First-principles data

* monoclinic Sn2BaRb2Te4 (space group #12): MACE-MPA-0 (machine-learned potential) (remark: without LO-TO splitting) highest Γ-point phonon frequency 157 1/cm
* scheelite-type MoPbO4: B3LYP calculated band-gap energy 4.46 eV